{"formula": "α-cristobalite SiO2(101) with 4.9 single silanols per nm²", "case": "band of the bend of OH bonded to Si (mixed with the Si-O stretch of OH bonded to Si; motion of the slab's own bonds; 6 modes per cell) at the reacting site after the step O-SiMe3* + WF6 → O-WF5* + SiMe3F (earlier: SiMe3(NMe2) binds at O-H and loses NMe2 as HNMe2), 1.6 nm² cell", "xc": "rev-vdW-DF2", "remark": "such values missed their lab check in r2SCAN+rVV10; the product may have lower forms", "harmonic wavenumber (intensity-weighted mean) [cm-1]": 863}
{"formula": "hydroxylated monoclinic HfO2(-111), with 2.3 terminal OH and 2.3 bridging OH per nm²", "case": "band of the symmetric Hf-O stretch of OH bonded to two Hf (mixed with the bend of OH bonded to two Hf; Hf-O stretch of OH bonded to two Hf; 2 modes per cell) at the reacting site after the step O-H* + HfCl4 → O-HfCl3* + HCl, 1.3 nm² cell", "xc": "rev-vdW-DF2", "remark": "such values missed their lab check in r2SCAN+rVV10; the product may have lower forms; less sure, as it couples to atoms that were held", "harmonic wavenumber (intensity-weighted mean) [cm-1]": 479}
{"formula": "H-saturated Si(100)-2×1 (two H per dimer, one on each Si)", "case": "band of the bend of CH bonded to two C (mixed with the skeletal bend at C bonded to two C and Si; the 8th highest in wavenumber of 9 such; one mode per cell) at the reacting site after the step Si-H* + SiPh(OMe)3 → Si-SiPh(OMe)2* + MeOH, computational cell 1.2 nm² in area", "xc": "GGA-PBEsol", "remark": "the product may have lower forms", "harmonic wavenumber [cm-1]": 728}
{"formula": "amorphous InGaZnO4 with 6.9 OH/nm²", "case": "band of the O-H stretch of hydrogen-bonded OH bonded to two Zn (mixed with the O-H stretch of hydrogen-bonded OH bonded to In and Zn; one mode per cell) at the reacting site before the step O-H* + O-SiH2(NEt2)* → (O)2SiH2* + HNEt2 (earlier: SiH2(NEt2)2 binds at O-H and loses NEt2 as HNEt2), computational cell 1.2 nm² in area", "xc": "r²SCAN+rVV10", "remark": "such values missed their lab check in r2SCAN+rVV10; one small patch, and a learned potential made the glass", "harmonic wavenumber [cm-1]": 3651, "harmonic wavenumber with D in place of H [cm-1]": 2659}
{"formula": "bare Ru(0001) surface", "case": "band of the antisymmetric deformation of CH3 bonded to Al and Ru (2 modes per cell) at the reacting site after the step AlMe3 → AlMe2* + Me*, computational cell 1.0 nm² in area", "xc": "rev-vdW-DF2", "remark": "such values missed their lab check in r2SCAN+rVV10; the product may have lower forms", "harmonic wavenumber (intensity-weighted mean) [cm-1]": 1365}
{"formula": "zinc blende SiC", "case": "H(i)–O(C), 3C polytype, charge +1, C2v symmetry, local vibrational mode: the 3rd highest of 3", "xc": "HSE06 at r²SCAN's lattice", "remark": "may lie within the host's longitudinal optical band", "harmonic wavenumber (90-site cell, one k-point) [cm-1]": 1009}
{"formula": "a-Si3N4 surface (4.3 NH2 nm⁻², 4.3 NH nm⁻²)", "case": "band of the bend of NH bonded to two Si (mixed with the antisymmetric Si-N stretch of NH bonded to two Si; the 2nd highest in wavenumber of 3 such; 3 modes per cell), computational cell 1.2 nm² in area", "xc": "r²SCAN+rVV10", "remark": "such values missed their lab check in r2SCAN+rVV10; one small patch, and a learned potential made the glass", "harmonic wavenumber (intensity-weighted mean) [cm-1]": 1106, "harmonic wavenumber with D in place of H [cm-1]": 966}
{"formula": "GaN", "case": "Mn(Ga)–B(Ga), charge -1, C1 symmetry, local vibrational mode: the highest of 7, mainly a stretch of N-B", "xc": "HSE06 at r²SCAN's lattice", "harmonic wavenumber [cm-1]": 830}
{"formula": "zinc-blende SiGe", "sg": "F-43m", "case": "vacancy of Ge next to interstitial O, an ordered alloy, charge 0, C2v symmetry, local vibrational mode: the highest of 5, an asymmetric Si-O-Si stretch", "xc": "PBEsol at r²SCAN's lattice", "harmonic wavenumber (64-site cell, one k-point) [cm-1]": 813}
{"formula": "2H-MoS2", "sg": "P63/mmc", "case": "O on S's site next to O on S's site, 2H polytype, at the measured lattice, charge 0, D3h symmetry, local vibrational mode: the highest of 4, shared by the defect's O and O", "xc": "r²SCAN", "harmonic wavenumber [cm-1]": 663, "harmonic wavenumber (¹⁸O in place of ¹⁶O at both of the defect's O) [cm-1]": 626}
{"formula": "Ge(100)-2×1 saturated with one SH and one H per dimer (SH groups aligned on one side of the row)", "case": "band of the antisymmetric N-C stretch of CH3 bonded to N (3 modes per cell) at the reacting site after the step S-H* + Hf(NMe2)4 → S-Hf(NMe2)3* + HNMe2, computational cell 1.3 nm² in area", "xc": "GGA-PBEsol", "remark": "the product may have lower forms", "harmonic wavenumber (intensity-weighted mean) [cm-1]": 1180}
{"formula": "HfZrO4", "sg": "Pc", "case": "C on O's site next to C on O's site, polar orthorhombic phase, Hf and Zr in alternate (001) planes, charge +4, at a 4-fold site of O, C1 symmetry, local vibrational mode: the 3rd highest of 4", "xc": "r²SCAN", "remark": "its lab check passed, but had no case like this; the structure may be metastable in r2SCAN", "harmonic wavenumber [cm-1]": 938, "harmonic wavenumber (¹³C in place of ¹²C at both of the defect's C) [cm-1]": 925}
{"formula": "ZnO", "case": "V(Zn)–S(O), charge -2, Cs symmetry, local vibrational mode: the highest of 4 found about its light atoms, in a phonon gap", "xc": "PBEsol at r²SCAN's lattice", "remark": "its lab check passed, but had no case like this", "harmonic wavenumber [cm-1]": 339}
{"formula": "bixbyite In2O3", "sg": "Ia-3", "case": "Si(In)–Mg(In), charge 0, C1 symmetry, local vibrational mode: the highest of 6 found about its light atoms, mainly a stretch of O-Si", "xc": "r²SCAN", "remark": "its lab check passed, but had no case like this; the structure may be metastable in r2SCAN; further local modes may be missing", "harmonic wavenumber [cm-1]": 798, "harmonic wavenumber (³⁰Si in place of ²⁸Si at the defect's Si) [cm-1]": 785, "harmonic wavenumber (¹⁸O in place of ¹⁶O at an O 1.67 Å from the defect's Si) [cm-1]": 785}
{"formula": "hydroxylated α-Al2O3(0001), with 15.3 bridging OH per nm²", "case": "band of the antisymmetric C-H stretch of CH3 bonded to N (the higher in wavenumber of 2 such; 2 modes per cell) at the reacting site before the step O-H* + O-SiMe2(NMe2)* → (O)2SiMe2* + HNMe2 (earlier: SiMe2(NMe2)2 binds at O-H and loses NMe2 as HNMe2), 1.4 nm² cell", "xc": "GGA-PBEsol", "remark": "such values missed their lab check in r2SCAN+rVV10", "harmonic wavenumber (intensity-weighted mean) [cm-1]": 3031}
{"formula": "bare Rh(111) surface", "case": "band of the up-and-down vibration of H bonded to three Rh (2 modes per cell) at the reacting site after the step H2 → H* + H* (H2 dissociates at a bond to H), computational cell 1.0 nm² in area", "xc": "GGA-PBEsol", "remark": "such values missed their lab check in r2SCAN+rVV10; the product may have lower forms", "harmonic wavenumber (intensity-weighted mean) [cm-1]": 1131}